Computed values

With r2SCAN+SOC, we obtain for Ca3Cu2Zn2P4 [P-3m1] (remark: The undoped crystal's own electrons and holes change the coefficient by 10 μV/K or more up to 10¹⁸ per cm³ at 300 K, up to 10¹⁹ at 600 K and up to 10²⁰ at 900 K, and the second set's often at heavier doping and lower temperature too. Those values hang on the gap, and on giving electrons and holes the same relaxation time. r2SCAN usually makes a gap too narrow. HSE06 gives these bands a gap of 0.64 eV) a undoped Seebeck coefficient with scattering by density of states (300 K) of 295 μV/K, a undoped Seebeck coefficient with scattering by density of states (600 K) of 211 μV/K and a undoped Seebeck coefficient with scattering by density of states (900 K) of 174 μV/K.
With r2SCAN+SOC, we obtain for La2Pd2O5 [P42/m] (remark: The undoped crystal's own electrons and holes change the coefficient by 10 μV/K or more up to 10¹⁸ per cm³ at 900 K, and the second set's often at heavier doping and lower temperature too. Those values hang on the gap, and on giving electrons and holes the same relaxation time. r2SCAN usually makes a gap too narrow. HSE06 gives these bands a gap of 2.84 eV; The holes are so heavy that they may hop rather than move in bands, which the calculation assumes) a undoped Seebeck coefficient with scattering by density of states (900 K) of -790 μV/K.